Computed values

We ran DFT-PBE on TiVMnRu [P4mm] (on the lattice of TiVMnFe) and found that its density of electronic states g(E) within roughly 0.2 eV on either side of the Fermi level is 0.316 states/eV per atom and its mean Fermi velocity ⟨v$_{F}$⟩ is 4.386 10⁵ m/s.
When Co3Pt2 [C2/m] (on the lattice of Co3Ni2) is calculated with DFT-PBEsol, the theoretical electronic band gap is 0.0 eV.
When Co$_{9}$GdAs$_{2}$ [#141] is calculated with PBE+U, the largest single-site spin moment (m$_{max}$) is 6.990 μ_B.
When Ga5AlAs6 [Cm] (+0.8% uniaxial strain along [001]) is calculated with DFT-PBEsol, the largest As–ligand distance in the first coordination shell is 2.473 Å and the average strain perpendicular to the loading direction is -0.191 %.